DFT results

PBE+D3 run on Ga₃InSe₄ (No. 156) finished: hole conductivity effective mass (directional harmonic mean) = 0.173 mₑ
PBE+D3(BJ) run on Cd2Mg6S5Se3 (P3m1), -1.5% biaxial strain in the (0001) plane finished: hole conductivity effective mass (directional harmonic mean) = 0.442 mₑ